Simulation summary

At the hybrid DFT (HSE06) level, NaSc2UO6 (space group R3, rhombohedral) shows a calculated energy gap of 3.83 eV.
At the hybrid DFT (HSE06) level, Ba2CdWO6 (space group C2/m) shows a calculated energy gap of 4.61 eV.
According to DFT (r2SCAN), ScAgAu2 (space group Pmmn, orthorhombic) has a calculated energy gap of 0.00 eV.
According to DFT (r2SCAN), Y3AuN (space group Pm-3m) has a calculated energy gap of 0.00 eV.
According to hybrid DFT (HSE06), YAgW2O8 (space group P-1, triclinic) has a calculated energy gap of 3.00 eV.
At the hybrid DFT (HSE06) level, Gd2VZnAs2O2 (space group P-4m2, tetragonal) shows a calculated energy gap of 0.00 eV.
According to hybrid DFT (HSE06), CsBiCo2Br8 (space group R-3, rhombohedral) has a calculated energy gap of 3.41 eV.
At the GW (G0W0 from r2SCAN) level, SrCaF4 (space group R-3m, rhombohedral) shows a calculated energy gap of 11.10 eV.
According to hybrid DFT (HSE06), Sr4CoSbO8 (space group Cmmm, orthorhombic) has a calculated energy gap of 3.11 eV.
At the hybrid DFT (HSE06) level, C20H14Cl2 (space group P21/c) shows a calculated energy gap of 3.14 eV.
According to hybrid DFT (HSE06), Cu2MgO4 (space group Pbcm) has a calculated energy gap of 1.93 eV.
According to hybrid DFT (HSE06), Cu3Sb(PO4)4 (space group Pm, monoclinic) has a calculated energy gap of 1.37 eV.